{"formula": "antipolar orthorhombic (Pbca) ZrO2 with uncompensated vacancies on 1.56% of the O sites", "case": "clamped to the polar phase's (111) plane at 0% biaxial strain, in its own lowest orientation, Zr32O63 cell", "xc": "r2SCAN+rVV10", "effective coordination number of Zr": 6.7, "average length of bonds to Zr [angstrom]": 2.150, "effective coordination number of O": 3.4, "average length of bonds to O [angstrom]": 2.148}
{"formula": "Al0.75Sc0.25N with dual cation substitution by Zn (2.08%) and Zr (2.08%) in the layered-hexagonal (h-BN-type) phase, layers held planar", "case": "stress-free, one quasi-random Al34Sc12ZrZnN48 cell", "xc": "r2SCAN+rVV10", "effective coordination number of Zr": 4.9, "average length of bonds to Zr [angstrom]": 2.092, "effective coordination number of N": 4.5, "average length of bonds to N [angstrom]": 2.000}